Q: What does r²SCAN give for Y2NiGe6 (space group Amm2)?
A: The absorption of a small sphere in water (400 to 700 nm) is 13 μm²/μm³ and the absorption of a small sphere in water (700 to 1350 nm) is 4.1 μm²/μm³.

Task: estimate the r²SCAN+U result for triclinic ScNi2GeO6 (space group P1).
Answer: elastic constant (C24) 0.5 GPa, elastic constant (C25) -21.4 GPa, elastic constant (C26) -2.7 GPa, elastic constant (C34) 4.7 GPa, elastic constant (C35) -6.2 GPa and elastic constant (C36) 2.0 GPa

Q: What does r²SCAN+rVV10 give for CaScBi2 (space group R-3m)?
A: The plasma frequency is 3.40 eV, the rms Fermi velocity is 5.50 ×10⁵ m/s, the resistivity times mean free path is 25.0 ×10⁻¹⁶ Ω m², the lowest plasma frequency is 2.62 eV, the highest plasma frequency is 3.73 eV and the resistivity times mean free path along best axis is 20.3 ×10⁻¹⁶ Ω m².

Task: estimate the r²SCAN result for hexagonal Ca3SiO5 (tricalcium silicate) (space group P6_3mc).
Answer: gap slope with pressure -17.1 meV/GPa, theoretical gap slope with log volume 1.75 eV, theoretical least direct gap slope with log volume 1.68 eV and hydrostatic bulk modulus 102 GPa

Task: estimate the r²SCAN result for rhombohedral CaSnO3 (calcium stannate) (space group R-3c).
Answer: electron density of states mass 0.40 m_e, effective density of conduction states at 300 K 6.4e+18 per cm³, distance to the next conduction band 3.02 eV, hole mass 2.3 m_e, hole density of states mass 5.7 m_e and effective density of valence states at 300 K 3.4e+20 per cm³

Q: What does r²SCAN give for Sr2AgAu3Zn4 (space group P-4m2)?
A: The resistivity times mean free path along worst axis is 23.6 ×10⁻¹⁶ Ω m².

Task: estimate the r²SCAN result for monoclinic Au2CaSrBa (space group C2/m).
Answer: volume 35.8 Å³ per atom

Q: What does r²SCAN give for monoclinic Sn2Ni2Sr (space group C2/m) (remark: elastically unstable)?
A: The density is 6.83 g/cm³.

Task: estimate the r²SCAN result for Co14Al (space group P42/mnm).
Answer: volume 11.0 Å³ per atom

Task: estimate the r²SCAN result for rhombohedral Pd3Co2 (space group R-3m).
Answer: site moments (Co) 2.11 μB

Q: What does r²SCAN+U give for monoclinic TiK2CsF6 (space group P2_1/c)?
A: The site moments (Ti) is 0.72 μB.

Task: estimate the r²SCAN result for orthorhombic GaZrFe2 (space group Pmma).
Answer: electrons per atom (filled shells, Ga 4p) 2.5 and band centre from the Fermi level (filled shells, Ga 4p) -3.05 eV